Simulation summary

[harmonic transition-state theory on r2SCAN+rVV10//rev-vdW-DF2] *CH3CH(CH3)OH → *CH3CH(CH2)OH + *H on CH3*-precovered Ru(0001), 5.9 CH3* nm⁻², 1.02 nm² cell (remark: the same calculation in rev-vdW-DF2 missed its lab check on clean surfaces' barriers; any barrier to entering the layer is left out; may be too fast, as any rise to the separated fragments isn't counted): log10 of the reactive sticking coefficient at 300 °C, neglecting site blocking by the layer = -6.0